{"compound": "pseudomorphic Co on Al(111)", "method": "r2SCAN+rVV10", "remark": "this method missed its lab check on wetting", "average energy per atom to desorb the whole first monolayer as free atoms [eV]": 4.22, "energy per atom for the first ML to go subsurface, under the outermost substrate layer [eV]": -0.97}